Calculations on a Si dangling bond (two O neighbors and one Si neighbor) near the interface between SiO<sub>2</sub> and Si<sub>0.75</sub>Ge<sub>0.25</sub>(110) pseudomorphically strained to Si (1.4 Å into the amorphous SiO2 from interface 1, total charge 0, reaction: Si• + H2O → Si-OH + H) with LC-ωPBE + transition-state theory with a kT/h prefactor (remark: one path at one site in one model; the released atom ends up bonded, not free; an end point may not be fully relaxed; more than one step, with one saddle converged; not checked against measurements) yield a log10 of the reverse-reaction rate per second with zero-point vibrational energy correction, 125 °C of -0.7 and a log10 of the reverse-reaction rate per second with zero-point vibrational energy correction, 400 °C of 5.1.